DFT results

Task: estimate the optB88-vdW//r2SCAN+rVV10 result for the reaction O-H* + MoO2Cl2 → O-MoO2Cl* + HCl at a full inhibitor layer of acetylacetone (enol) (bound by Hacac + OH* → C5H7O2* + H2O; 0.7 per nm²) on SiOCH model surface of methylated a-SiO2 (2.8 Si-CH3/nm², 1.4 OH/nm²) (surface cell area 1.45 nm²) (remark: not checked against measurements; one patch of a glass that a learned potential made; the slab may have a lower form).
Answer: saddle-point energy relative to the isolated reactants 1.27 eV, activation barrier from the adsorbed state 1.89 eV, reaction energy from the separated reactants to the adsorbed products 0.18 eV and overall reaction energy, separated reactants to separated products 0.68 eV